Computed values

With DFT-LDA, we obtain for tetragonal ordered Zn2Ge0.5Si0.5O4 (#82) ([001], [100] shear strain component = +2.4%) an elastic strain energy of 1.209 meV/atom and a shearing stress of 1.443 GPa.
Calculations on trigonal IrPtCo2Cu2 (#156) (+1% [0001] uniaxial strain) with SevenNet-l3i5 (machine-learned potential) yield an elastic strain energy of 1.033 meV/atom and a uniaxial stress σ (positive in tension) of 2.585 GPa.
With WC, we obtain for rhombohedral V2CO (#166) (under biaxial strain of +2% in the (0001) plane) (remark: doubtful: it includes the strain energy of another functional's geometry) an elastic strain energy of 13.49 meV/atom.
With PBE+D3, we obtain for 1T-stannic selenide (+0.5% [11-20] uniaxial strain) an elastic strain energy of 0.181 meV/atom and a uniaxial stress σ (positive in tension) of 0.430 GPa.
With r²SCAN+D3(BJ)-ATM, we obtain for tetragonal ordered KTa0.5Nb0.5O3 (#123) ([001], [100] shear strain component = +5.4%) an elastic strain energy of 12.13 meV/atom and a shearing stress of 5.697 GPa.
Calculations on rhombohedral Co3InPbS2 (#166) (-4.5% (0001) biaxial strain, out-of-plane dimension fixed) with PET-OMat-S (machine-learned potential) yield an elastic strain energy of 49.40 meV/atom and a mean biaxial stress (tension positive) of -12.47 GPa.
With DFT-LDA, we obtain for h-BN-type magnesium monoxide (+1.5% [0001] uniaxial strain) an elastic strain energy of 1.761 meV/atom and a uniaxial stress σ (positive in tension) of 3.429 GPa.
Calculations on monoclinic ordered WS0.75Se0.5Te0.75 (#6) (under biaxial strain of +3% in the (001) plane) with optB88-vdW yield an elastic strain energy of 23.91 meV/atom and a mean biaxial stress (tension positive) of 5.139 GPa.